According to harmonic transition-state theory on optB88-vdW//rev-vdW-DF2, *Ti(CH3)Cl3 decomposition to *TiCl3 + *CH3 over the Al-terminated (110) facet of Al3Ti already covered by 10.7 C adatoms per nm² (1.4 nm² cell) (remark: the same calculation in rev-vdW-DF2 missed its lab check on clean surfaces' barriers; the layer has a lower arrangement that the search missed; the surface itself rearranges; counts from the reactant's rearranged layer; the top may be too high, as its layer is in a higher form than the reactant's; may include a further rebuilding of the surface; any barrier to entering the layer is left out) has a common logarithm of the reaction probability per surface collision from the gas phase at 300 °C, layer blocking not included of 0.0.

According to harmonic transition-state theory on rev-vdW-DF2, the reaction Mo(CH2CHCH2)Cp(CO)2* → Mo(CH2CHCH2)Cp(CO)* + CO* on Mo(321) precovered with 1.8 CH2CHCH2 per nm² (1.67 nm² cell) (remark: this method missed its lab check on clean surfaces' barriers; the layer rearranges into a higher form than its reference, and a lower one may exist; the search may have missed a lower arrangement of the layer; may be too fast, as any rise to the separated fragments isn't counted) has a common logarithm of the reaction probability per surface collision from the gas phase at 300 °C, layer blocking not included of 0.0.

At the harmonic transition-state theory on r²SCAN+rVV10//rev-vdW-DF2 level, the dissociation of adsorbed HCOOH into adsorbed CHOH and O on Rh(111) at an EtCp precoverage of 1.9 nm⁻² (1.57 nm² cell) (remark: the same calculation in rev-vdW-DF2 missed its lab check on clean surfaces' barriers; any barrier to entering the layer is left out; the slab's lower magnetic state isn't used) shows a common logarithm of the reaction probability per surface collision from the gas phase at 300 °C, layer blocking not included of -5.3.

According to harmonic transition-state theory on r²SCAN+rVV10//rev-vdW-DF2, the fragmentation of adsorbed SiF3N(CH3)2 into N(CH3)2 and SiF3 adspecies on Si-terminated Mo3Si(110) (remark: the same calculation in rev-vdW-DF2 missed its lab check on barriers; DFT didn't follow the whole path) has a log10 of the reactive sticking coefficient at 300 °C of -2.9.

According to harmonic transition-state theory on rev-vdW-DF2, the reaction Ru(dmpd)2* → Ru(CH3C(CH)CHC(CH2)CH3)(dmpd)* + H* on Ru(0001) precovered with 0.6 dmpd per nm² (1.59 nm² cell, dmpd: 2,4-dimethylpentadienyl) (remark: this method missed its lab check on clean surfaces' barriers; any barrier to entering the layer is left out; may be too fast, as any rise to the separated fragments isn't counted) has a common logarithm of the reaction probability per surface collision from the gas phase at 300 °C, layer blocking not included of 0.0.

At the harmonic transition-state theory on RPBE//rev-vdW-DF2 level, the reaction SiH3N(CH3)2* → N(CH3)2* + SiH3* on Si-terminated C54-TiSi2(111) precovered with 8.8 Br per nm² (1.36 nm² cell) (remark: the layer has a lower arrangement that the search missed; the surface itself rearranges; the layer rearranges into a higher form than its reference, and a lower one may exist; the search may have missed a lower arrangement of the layer; may include a further rebuilding of the surface; the layer is metastable; only an estimate, as no saddle converged; may be too fast, as any rise to the separated fragments isn't counted) shows a common logarithm of the reaction probability per surface collision from the gas phase at 300 °C, layer blocking not included of -40.1.

At the harmonic transition-state theory on rev-vdW-DF2 level, the reaction Ir(C2H4)2(Cp)* → Ir(cyclo[CCHCHCHCH])(C2H4)2* + H* on Ir(111) precovered with 1.2 (Cp) per nm² (1.61 nm² cell) (remark: this method missed its lab check on clean surfaces' barriers; any barrier to entering the layer is left out; may be too fast, as any rise to the separated fragments isn't counted) shows a common logarithm of the reaction probability per surface collision from the gas phase at 300 °C, layer blocking not included of -0.1.

At the harmonic transition-state theory on optB88-vdW//rev-vdW-DF2 level, the reaction Si3H8* → SiH3SiHSiH3* + H* on Ru/Si-terminated CsCl-type RuSi(110) precovered with 2.1 tmm per nm² (0.97 nm² cell, tmm: trimethylenemethane) (remark: the same calculation in rev-vdW-DF2 missed its lab check on clean surfaces' barriers; the barrier may be far too high, as the path may not begin at the reactant's lowest pose) shows a common logarithm of the reaction probability per surface collision from the gas phase at 300 °C, layer blocking not included of 0.0.

According to harmonic transition-state theory on RPBE//rev-vdW-DF2, the reaction Co(iPr-amd)2* → Co(CH3CH(CH3)NC(CH3)NC(CH3)CH3)(iPr-amd)* + H* on Co/Si-terminated CoSi(100) precovered with 0.6 iPr-amd per nm² (1.56 nm² cell, iPr-amd: N,N'-diisopropylacetamidinate) (remark: DFT didn't follow the whole path; may be too fast, as any rise to the separated fragments isn't counted; may be bound too weakly, as this method favours another spin) has a common logarithm of the reaction probability per surface collision from the gas phase at 300 °C, layer blocking not included of -42.4.

At the harmonic transition-state theory on rev-vdW-DF2 level, the reaction Si2H6* → SiH3SiH2* + H* on Si-terminated tetragonal WSi2(112) precovered with 8.0 Cl per nm² (1.24 nm² cell) (remark: this method missed its lab check on clean surfaces' barriers; the layer has a lower arrangement that the search missed; the saddle has no imaginary mode on a rigid slab; the surface itself rearranges; may include a further rebuilding of the surface; any barrier to entering the layer is left out) shows a common logarithm of the reaction probability per surface collision from the gas phase at 300 °C, layer blocking not included of -7.0.

At the harmonic transition-state theory on RPBE//rev-vdW-DF2 level, the reaction Al(CH3)2Cl* → Al(CH3)2* + Cl* on Al-terminated RuAl(100) precovered with 2.5 (EtCp) per nm² (1.61 nm² cell) (remark: the saddle has no imaginary mode on a rigid slab; the layer rearranges into a higher form than its reference, and a lower one may exist; the search may have missed a lower arrangement of the layer; any barrier to entering the layer is left out; may be too fast, as any rise to the separated fragments isn't counted) shows a common logarithm of the reaction probability per surface collision from the gas phase at 300 °C, layer blocking not included of -16.6.